Calculations on beryllium carbonate (Ama2, no. 40) with r²SCAN0 yield a formation energy of -2.08 eV atom⁻¹. Measurements on BeCO3 (phase not stated) find a formation enthalpy of -234.6 kcal/mol (298 K).
Calculations on Ca2EuVO6 (R-3) with r²SCAN yield a formation energy of -2.96 eV atom⁻¹.
Calculations on CaPtSn2O6 (Cmmm, no. 65) with HSE06 yield a formation energy of -1.75 eV atom⁻¹.
With r²SCAN, we obtain for Mn3SeS2 (Cmcm, no. 63) a formation energy of -1.03 eV atom⁻¹.
Calculations on Mg4VO5 (Immm, no. 71) with r²SCAN yield a formation energy of -2.82 eV atom⁻¹.
With r²SCAN+rVV10, we obtain for CsAgBrCl2 (I4/mmm, no. 139) a formation energy of -1.30 eV atom⁻¹.
With r²SCAN+U, we obtain for Sr2Fe6O11 (P1, no. 1) a formation energy of -2.02 eV atom⁻¹.
With r²SCAN, we obtain for Cs2CoVF6 (Pmma) a formation energy of -2.81 eV atom⁻¹.
Calculations on manganese(I) chloride (R-3m, no. 166) with r²SCANh yield a formation energy of -1.15 eV atom⁻¹.
Calculations on potassium manganese trichloride (Imma, no. 74) with r²SCAN+U yield a formation energy of -1.85 eV atom⁻¹. Measurements on KMnCl3 (phase not stated) find a formation enthalpy of -223.4 kcal/mol (298 K, solution calorimetry).
Calculations on BeGeN2 (I-42d, no. 122) with GGA-PBE yield a formation energy of -0.59 eV atom⁻¹.
Calculations on SrBe3O4 (P-62c, no. 190) with r²SCAN yield a formation energy of -2.99 eV atom⁻¹.
Calculations on CrAlSi (P3212, no. 153) with r²SCAN yield a formation energy of -0.17 eV atom⁻¹.
Calculations on tripotassium hexafluorocobaltate (P21/c, no. 14) (nonmagnetic calculation) with r²SCAN+U yield a formation energy of -2.74 eV atom⁻¹.
Calculations on LiMgP (P-43m, no. 215) with LAK yield a formation energy of -0.86 eV atom⁻¹.
With r²SCAN+rVV10, we obtain for CaEu2H6 (P-62m) a formation energy of -0.70 eV atom⁻¹.